Simulation summary

1. ScNiPdSn in F4̄3m, #216: r2SCAN meta-GGA plasma frequency 4.27 eV, rms Fermi velocity 4.89 ×10⁵ m/s, resistivity times mean free path 13.8 ×10⁻¹⁶ Ω m²
2. CaPtAuAl₅ in Imm2, #44: r2SCAN meta-GGA plasma frequency 5.14 eV, rms Fermi velocity 8.83 ×10⁵ m/s, resistivity times mean free path 17.2 ×10⁻¹⁶ Ω m², lowest plasma frequency 4.91 eV, highest plasma frequency 5.46 eV, resistivity times mean free path along best axis 15.1 ×10⁻¹⁶ Ω m²
3. Sc₄RhCu₃ in Pmmm, #47: r2SCAN meta-GGA plasma frequency 4.91 eV, rms Fermi velocity 4.78 ×10⁵ m/s, resistivity times mean free path 10.4 ×10⁻¹⁶ Ω m², lowest plasma frequency 4.85 eV, highest plasma frequency 4.99 eV, resistivity times mean free path along best axis 10.2 ×10⁻¹⁶ Ω m²
4. MnCoB₃ in Cmcm, #63: r2SCAN meta-GGA plasma frequency 2.95 eV, rms Fermi velocity 2.94 ×10⁵ m/s, resistivity times mean free path 17.6 ×10⁻¹⁶ Ω m², lowest plasma frequency 2.39 eV, highest plasma frequency 3.20 eV, resistivity times mean free path along best axis 14.6 ×10⁻¹⁶ Ω m²
5. YFeC in Imma, #74: r2SCAN meta-GGA plasma frequency 1.01 eV, rms Fermi velocity 2.21 ×10⁵ m/s, resistivity times mean free path 124 ×10⁻¹⁶ Ω m², lowest plasma frequency 0.95 eV, highest plasma frequency 1.11 eV, resistivity times mean free path along best axis 93.4 ×10⁻¹⁶ Ω m²
6. MnIr₅ in Amm2, #38: r2SCAN meta-GGA plasma frequency 4.61 eV, rms Fermi velocity 3.53 ×10⁵ m/s, resistivity times mean free path 8.85 ×10⁻¹⁶ Ω m², lowest plasma frequency 3.60 eV, highest plasma frequency 5.42 eV, resistivity times mean free path along best axis 7.09 ×10⁻¹⁶ Ω m²
7. Sr₂ZrPt₄Sn₃ in P4̄m2, #115: r2SCAN meta-GGA plasma frequency 3.14 eV, rms Fermi velocity 3.97 ×10⁵ m/s, resistivity times mean free path 21.8 ×10⁻¹⁶ Ω m², lowest plasma frequency 1.49 eV, highest plasma frequency 3.69 eV, resistivity times mean free path along best axis 16.2 ×10⁻¹⁶ Ω m²
8. RaYbAgS₃ in C2/m, #12: r2SCAN meta-GGA plasma frequency 0.82 eV, rms Fermi velocity 0.87 ×10⁵ m/s, resistivity times mean free path 75.9 ×10⁻¹⁶ Ω m², lowest plasma frequency 0.67 eV, highest plasma frequency 0.91 eV, resistivity times mean free path along best axis 60.3 ×10⁻¹⁶ Ω m²
9. SrRh₂P₂ in I4/mmm, #139: r2SCAN meta-GGA plasma frequency 4.32 eV, rms Fermi velocity 4.91 ×10⁵ m/s, resistivity times mean free path 13.9 ×10⁻¹⁶ Ω m², lowest plasma frequency 3.87 eV, highest plasma frequency 4.53 eV, resistivity times mean free path along best axis 12.5 ×10⁻¹⁶ Ω m²
10. Zr₈Pd₃Cu in P4/mmm, #123: r2SCAN meta-GGA plasma frequency 3.78 eV, rms Fermi velocity 4.25 ×10⁵ m/s, resistivity times mean free path 15.9 ×10⁻¹⁶ Ω m², lowest plasma frequency 2.87 eV, highest plasma frequency 4.16 eV, resistivity times mean free path along best axis 13.5 ×10⁻¹⁶ Ω m²
11. Ag₃Au₅ in P1̄, #2: r2SCAN meta-GGA plasma frequency 6.82 eV, rms Fermi velocity 11.0 ×10⁵ m/s, resistivity times mean free path 12.2 ×10⁻¹⁶ Ω m², lowest plasma frequency 6.37 eV, highest plasma frequency 7.25 eV, resistivity times mean free path along best axis 11.0 ×10⁻¹⁶ Ω m²
12. infinite-layer SrCuO₂: r2SCAN meta-GGA plasma frequency 0.51 eV, rms Fermi velocity 1.74 ×10⁵ m/s, resistivity times mean free path 357 ×10⁻¹⁶ Ω m², lowest plasma frequency 0.02 eV, highest plasma frequency 0.63 eV, resistivity times mean free path along best axis 238 ×10⁻¹⁶ Ω m²
13. PdAg₅ in Immm, #71: r2SCAN meta-GGA plasma frequency 7.53 eV, rms Fermi velocity 12.0 ×10⁵ m/s, resistivity times mean free path 10.5 ×10⁻¹⁶ Ω m², lowest plasma frequency 7.26 eV, highest plasma frequency 7.92 eV, resistivity times mean free path along best axis 9.55 ×10⁻¹⁶ Ω m²
14. Mg2Zn in Pnma: r2SCAN meta-GGA plasma frequency 6.59 eV, rms Fermi velocity 9.44 ×10⁵ m/s, resistivity times mean free path 11.3 ×10⁻¹⁶ Ω m², lowest plasma frequency 6.47 eV, highest plasma frequency 6.75 eV, resistivity times mean free path along best axis 11.2 ×10⁻¹⁶ Ω m²
15. Sc₃CS₂ in Immm, #71: r2SCAN meta-GGA plasma frequency 4.04 eV, rms Fermi velocity 6.02 ×10⁵ m/s, resistivity times mean free path 18.7 ×10⁻¹⁶ Ω m², lowest plasma frequency 3.64 eV, highest plasma frequency 4.61 eV, resistivity times mean free path along best axis 15.3 ×10⁻¹⁶ Ω m²
16. CeMgPt in P6̄2m, #189: r2SCAN meta-GGA plasma frequency 2.81 eV, rms Fermi velocity 2.44 ×10⁵ m/s, resistivity times mean free path 17.6 ×10⁻¹⁶ Ω m², lowest plasma frequency 2.51 eV, highest plasma frequency 3.33 eV, resistivity times mean free path along best axis 12.4 ×10⁻¹⁶ Ω m²